Computed values

Co3Cu7 in No. 12
functional: DFT-PBEsol
formation energy: 0.17 eV/atom

Ti4Ga2Sn5Ge in Cm
functional: TM
remark: doubtful: it includes the strain energy of another functional's geometry
formation energy: -0.42 eV/atom

V2Au2Al3Ga in No. 69
functional: PET-MAD-S 1.6 (machine-learned potential)
formation energy: -0.30 eV/atom

Au2GeO3 in No. 44
functional: MACE-MPA-0 (machine-learned potential)
formation energy: -0.65 eV/atom

CaGe2O5 in P-1
functional: SCAN
remark: doubtful: it includes the strain energy of another functional's geometry
formation energy: -2.31 eV/atom

MnFe3Al2 in No. 65
functional: PET-OMat-S (machine-learned potential)
formation energy: -0.22 eV/atom

TaHfW2 in No. 225
functional: vdW-DF2
formation energy: 0.03 eV/atom

Hf2TaMoS8 in No. 156
functional: r2SCAN-L
remark: doubtful: it includes the strain energy of another functional's geometry
formation energy: -1.31 eV/atom

ZrWS4 in P2/m
functional: vdW-DF-cx
formation energy: -1.31 eV/atom

YGe2 in No. 139
functional: RPA@r2SCAN
formation energy: -0.38 eV/atom

MgCa in Pm-3m
functional: DFT-r2SCAN
formation energy: -0.08 eV/atom

ScNbF8 in No. 38
functional: r2SCAN+D3(BJ)
formation energy: -3.65 eV/atom

N2S7 in No. 2
functional: SG4
remark: doubtful: it includes the strain energy of another functional's geometry
formation energy: 0.34 eV/atom

TlCdCrI6 in No. 149
functional: DFT-PBEsol
formation energy: -0.65 eV/atom

Ga2SnI6 in No. 146
functional: SevenNet-0+D3(BJ) (machine-learned potential)
formation energy: -0.81 eV/atom

Mg2Ni2Si3 in No. 12
functional: PET-OMat-S (machine-learned potential)
formation energy: -0.35 eV/atom

Zr5FeZn4 in No. 123
functional: DFT-HSE06
remark: doubtful: it includes the strain energy of another functional's geometry
formation energy: -0.22 eV/atom

TaW2Co in No. 225
functional: BEEF-vdW
remark: not the ground state
formation energy: 0.26 eV/atom

Hf2NbGe2 in No. 127
functional: DFT-PBEsol
formation energy: -0.75 eV/atom

Y4Au3Zn in No. 123
functional: DFT-PBEsol
formation energy: -0.75 eV/atom

Ti4RuAu in No. 123
functional: RPA@r2SCAN
formation energy: -0.41 eV/atom

PtCu5Al6 in No. 65
functional: MACE-MPA-0 (machine-learned potential)
remark: doubtful: it relaxed to a cell whose proportions differ from the given one's by over 8%
formation energy: -0.32 eV/atom

Si4CSn2Ge in P1
functional: LAK
remark: doubtful: it includes the strain energy of another functional's geometry
formation energy: 0.49 eV/atom

PbCdTe2 in No. 38
functional: vdW-DF2
remark: doubtful: it includes the strain energy of another functional's geometry
formation energy: -0.20 eV/atom

Rh3Ni2 in No. 166
functional: optPBE-vdW
formation energy: 0.05 eV/atom

Y2Ga2Sn2N in I4/mmm
functional: DFT-r2SCAN
formation energy: -0.54 eV/atom

NbVNi6 in P-6m2
functional: DFT (LDA)
remark: doubtful: it includes the strain energy of another functional's geometry
formation energy: -0.28 eV/atom

Cd2HfZrN4 in Imma, Imma order with 46% unlike pairs
functional: PET-OMAD-S (machine-learned potential)
formation energy: -0.87 eV/atom

Ta2MoOs in No. 225
functional: DFT-PBEsol
formation energy: -0.38 eV/atom

Zr2WRu3Si3 in No. 38
functional: DFT-PBEsol
formation energy: -0.75 eV/atom

Tl3MnCl5 in I4/mcm
functional: r2SCAN+rVV10
formation energy: -1.38 eV/atom

Zr2Si in No. 129
functional: LAK
remark: doubtful: it includes the strain energy of another functional's geometry
formation energy: -0.63 eV/atom
experiment: Zr2Si (CuAl2 type, I4/mcm): formation enthalpy -50 kcal/mol, or -0.723 eV/atom (298 K)